Calculations on Mg2ZnN2 (magnesium zinc nitride) (space group No. 73) with Meep, on r²SCAN with the gap of HSE06 yield a wire-grid polarisation extinction ratio for 193 nm light of 35.9 dB and a transmittance of the wire-grid polariser at a wavelength of 193 nm of 26 %.